the reaction MoCl4* + Si* → MoCl3* + SiCl* on Mo(321) / harmonic transition-state theory on rev-vdW-DF2 (remark: this method missed its lab check on barriers; close to its periodic image, so may depend on the cell's size; a reactant or product has no intact minimum) / log10 of the forward rate constant in site⁻¹ s⁻¹ at 200 °C and unit coverages: -2.6 / log10 of the forward rate constant in site⁻¹ s⁻¹ at 300 °C and unit coverages: 0.0 / log10 of the forward rate constant in site⁻¹ s⁻¹ at 400 °C and unit coverages: 1.8
elementary step CH3CHOH* + * → CH2CHOH* + H* on Ru(0001) / harmonic transition-state theory on rev-vdW-DF2 (remark: this method missed its lab check on barriers) / log₁₀ of the forward rate constant k_f (s⁻¹) at 200 °C: 9.6 / log₁₀ of the forward rate constant k_f (s⁻¹) at 300 °C: 10.2 / log₁₀ of the forward rate constant k_f (s⁻¹) at 400 °C: 10.7 / log₁₀(k_−1/s⁻¹), reverse step, per site with θ = 1 for each reacting adsorbate, T = 300 °C: 5.7
the reaction CHNH* → CH* + NH* on Rh(111) / harmonic transition-state theory on r2SCAN+rVV10//rev-vdW-DF2 (remark: the same calculation in rev-vdW-DF2 missed its lab check on barriers; the slab's lower magnetic state isn't used) / log₁₀ of the forward rate constant k_f (s⁻¹) at 200 °C: 2.7 / log₁₀ of the forward rate constant k_f (s⁻¹) at 300 °C: 4.5 / log₁₀ of the forward rate constant k_f (s⁻¹) at 400 °C: 5.8 / log₁₀(k_−1/s⁻¹), reverse step, per site with θ = 1 for each reacting adsorbate, T = 300 °C: -2.0